crystal  system  functional  remark  TS energy vs. gas-phase reactant [eV]
reaction Ru(CH2CHCHCH2)(PhEt)* → Ru(CH2CHCHCH)(PhEt)* + H* on Ru(10-15) precovered with 11.8 H per nm²  1.69 nm² cell, PhEt: ethylbenzene  rev-vdW-DF2  this method missed its lab check on clean surfaces' barriers; the barrier may be too low, as DFT didn't follow the whole path  -2.40